compound; symmetry; case; method; theoretical direct band gap [eV]
zirconium molybdate; C2/c, #15; +1% uniaxial strain along [100]; HISS; 5.136